formula  symmetry  case  functional  remark  result
a single Ti adatom on W(211)  -  -  r2SCAN+rVV10  this method missed its lab check on barriers; the program warned about an electronic state; the slab's magnetism may be an artefact  hopping barrier along the easiest diffusion direction 0.559 eV; hopping barrier in the direction with the second-lowest diffusion barrier 2.277 eV; energy barrier for the exchange mechanism with a surface atom 2.251 eV
(101) surface of α-cristobalite SiO2 with 4.9 chlorine atoms per square nanometer  -  etch step (*O)3SiCl + HF(g) + NH3(g) → (*O)2SiClF + *OH + NH3(g) (HF breaking the Si-O back bond, with NH3 as the proton's relay), lateral cell size: 1.63 nm²  transition-state theory on RPBE//r2SCAN+rVV10  r2SCAN+rVV10 missed its lab check on barriers  log10 of the rate constant in s⁻¹ for reaction from the adsorbed state at 25 °C -5.7
cristobalite-like GeSe2  I-42d  W interstitial (W(i))  r2SCAN+rVV10  the spin is unsure; a lower state may be missing  unpaired-electron count n_unp at a net charge of +3 3; unpaired-electron count n_unp at a net charge of +2 2; unpaired-electron count n_unp at a net charge of +1 1; unpaired-electron count n_unp at a net charge of 0 0.0; unpaired-electron count n_unp at a net charge of -1 1; unpaired-electron count n_unp at a net charge of -2 0.0
a 5-layer stack of InSe in AbbA BccB CaaC BccB AbbA stacking  -  sites lettered from the bottom, anions in capitals  optB86b-vdW  not checked against measurements; sensitive to the choice of valence shells  interplanar spacing across the van der Waals gap between layers 1 and 2 from the bottom 3.010 Å; interplanar spacing across the van der Waals gap between layers 2 and 3 from the bottom 3.007 Å; interplanar spacing across the van der Waals gap between layers 3 and 4 from the bottom 3.007 Å; interplanar spacing across the van der Waals gap between layers 4 and 5 from the bottom 3.010 Å
one oxygen atom on free-standing monolayer hexagonal BN with a 21.8° tilt boundary made of pentagons and heptagons, with B–B bonds  -  through-sheet diffusion saddle point, relaxed defect differs above and below, one side chosen as upper  r2SCAN+rVV10  bonds of the sheet break open; within the noise  3rd highest harmonic frequency of the guest with the sheet frozen, imaginary given as negative -61 cm^-1
cubic RuSi  Pm-3m  vacancy-mediated migration of W, substitutional on the Si site, paired with a Si vacancy, chemical potentials limited by the elemental phases or spontaneous vacancy formation, competing compounds neglected  optB86b-vdW on r2SCAN geometries  the same calculation in r2SCAN missed its lab check; may not be converged with the cell's size; an upper bound; diffusion in real samples may be far faster  diffusion activation energy at the equilibrium vacancy concentration under Ru-rich conditions 2.99 eV; diffusion activation energy at the equilibrium vacancy concentration under Si-rich conditions 3.59 eV
cluster of 3 Ti atoms on a 4H-SiC(0001) surface whose top-layer Si atoms are each terminated by a single H  -  most stable isomer identified, with any surface reaction  PBEsol  the same calculation in r2SCAN+rVV10 missed its lab check; it reacts with the surface, and a lower structure may well be missing  energy gain per atom on clustering of isolated adatoms (positive if clustering is favorable) 2.05 eV
gas-phase reaction Pt(CH2CHCH2)2 + CH3CH2OH → Pt(CH2CHCH2)(CH3CH2O) + CH3CHCH2  -  -  transition-state theory with Eckart tunneling on r2SCAN-D4//ωB97X-D3(BJ)  the same calculation in ωB97M-V missed its lab check on rates  log10 k at 100 °C (high-pressure limit, k in cm³ molecule⁻¹ s⁻¹) -20.1; log10 k at 200 °C (high-pressure limit, k in cm³ molecule⁻¹ s⁻¹) -19.0; log10 k at 300 °C (high-pressure limit, k in cm³ molecule⁻¹ s⁻¹) -18.3; log10 k at 400 °C (high-pressure limit, k in cm³ molecule⁻¹ s⁻¹) -17.7